Computed values

[LDA] tetragonal FrCdICl2 in P4/mmm (remark: doubtful: it includes the strain energy of another functional's geometry): alloy formation enthalpy from the Pm-3m parent compounds FrCdCl3 and FrCdI3 = 41.00 meV/atom
[HSE06] tetragonal FrCdI2Cl in P4/mmm (remark: doubtful: the cell and its end members may not have kept one structure): alloy formation enthalpy from the Pm-3m parent compounds FrCdCl3 and FrCdI3 = 20.54 meV/atom